Computed values

[r2SCAN] hexagonal ZnO (zinc monoxide) in P6_3mc, hexagonal, B4 structure, fully relaxed (pure) shear in the (10-11)[-12-10] system: Cauchy shear stress at 1.4% shear strain = 0.58 GPa, Cauchy shear stress at 3.5% shear strain = 1.39 GPa, Cauchy shear stress at 7% shear strain = 2.75 GPa, Cauchy shear stress at 10.5% shear strain = 4.02 GPa, Cauchy shear stress at 14% shear strain = 5.21 GPa, Cauchy shear stress at 17.5% shear strain = 6.30 GPa
[detailed balance with unit sticking on r2SCAN+rVV10//rev-vdW-DF2] NO* on Ru(10-11) (remark: the same calculation in rev-vdW-DF2 missed its lab check on binding energies): log10 of the desorption rate constant in s⁻¹ at 200 °C = -16.2, log10 of the desorption rate constant in s⁻¹ at 300 °C = -10.4, log10 of the desorption rate constant in s⁻¹ at 400 °C = -6.3
[r2SCAN] cubic TiN (titanium(III) nitride) in Fm-3m, cubic, (001)[110] shear loading, all other σij = 0: smallest titanium–nitrogen separation at maximum stress between atoms that were neighbours at zero strain = 2.08 Å, maximum Ti–N bond length at peak stress (bonds as defined in the unstrained crystal) = 2.29 Å
[r2SCAN ΔSCF on HSE06 geometries] 4H-SiC/SiO2 heterostructure formed on the polar faces, Si atom (bonded to 3 O at 1.62 to 1.69 Å and 1 C at 1.85 Å; 2.6 Å from the defect's centre; 0.9 Å into the amorphous SiO2 from the interface at the C face (000-1) of 4H-SiC) at an O vacancy (charge +2; 1.7 Å into the amorphous SiO2 from the interface at the C face (000-1) of 4H-SiC) in a stack (remark: atoms' shifts narrowly missed their lab check; one small model of the interface; the frozen core made Si's shifts 12% too large in test molecules): change in the same atom's Si 2p binding energy on introducing the defect = 0.58 eV
[harmonic transition-state theory on r2SCAN+rVV10//rev-vdW-DF2] Br2* → 2 Br* on Si-terminated tetragonal MoSi2(112) (remark: the same calculation in rev-vdW-DF2 missed its lab check on barriers; the path may rise further; only an estimate, as no saddle converged): log10 kf(200 °C) in s⁻¹ = 11.9, log10 kf(300 °C) in s⁻¹ = 12.0, log10 kf(400 °C) in s⁻¹ = 12.0, log10(k_rev/s⁻¹) at 300 °C, per site at unit coverages = -12.8, log₁₀ of the surface reaction probability per collision from the gas phase at 300 °C = 0.0
[HSE06] ferroelectric orthorhombic hafnium(IV) oxide, Hf vacancy (V_Hf), ground-state configuration in each charge state (remark: a doubtful state; not checked against measurements): (2−/4−) transition level above the valence band = 2.02 eV
[rev-vdW-DF2 with HSE06 band edges] zinc blende cadmium monosulfide in F-43m, cubic, C in an interstitial position (C_i), Δμi = 0 for all elements, relative to the elemental phases (remark: a lower state may be missing; not checked against measurements): formation energy for EF in the middle of the band gap = 4.51 eV, thermodynamically stable charge state at EF = E_VBM + Eg/2 = 1 e
[HSE06 + Boltzmann transport with a constant mean free path] MoSi2-type Ti2Pd in I4/mmm, r2SCAN structure (remark: the same calculation in r2SCAN missed its lab check): Hall carrier concentration nH at 295 K (from the magnitude of the mean RH) = 11.0 ×10²² cm⁻³, μ_Hall/ℓ (T = 295 K, MFP ℓ in nm) = 0.511 cm² V⁻¹ s⁻¹